Computed values

formula, symmetry, case, functional, least plasma energy over polarisations [eV], ratio of the second-greatest to the greatest of the three principal plasma energies, reflectance at 555 nm [%], plasmonic quality −ε1/ε2 at 555 nm, lightness L*, redness a*
Ba5Hg3, P6_3/mcm, "wavelength: 555, thickness: 10", DFT (r2SCAN), 0.93, 0.65, 61, 0.95, 81, -1